crystal  space group  functional  ΔHf [eV atom⁻¹]
Re3FeRu2B6  P-6m2  r2SCAN  -0.29
yttrium niobium oxide YNbO3  P1  r2SCAN  -3.31
Ni3CoO4  R-3m  HSE06  -1.47
B2 C2 Cr1  Pnnm  r2SCAN  -0.08